When trigonal Ti$_{5}$TaC$_{3}$ [P31m] is calculated with TPSS (remark: doubtful: it includes the strain energy of another functional's geometry), the formation energy is -0.68 eV/atom.